Calculated properties

Calculations on TiTaNbMo2Tc2 (Cmmm) with r²SCAN yield a B_0 of 240 GPa.

With r²SCAN, we obtain for CdZnPBr (Pna2₁) a B_0 of 35 GPa.

Calculations on ordered GeSe₀.₅S₁.₅ (P4₂/nmc) with r2SCAN+rVV10 yield a B_0 of 23 GPa.

With r²SCAN, we obtain for Tl₂W₂O₇ (P2₁/c) a B_0 of 58 GPa.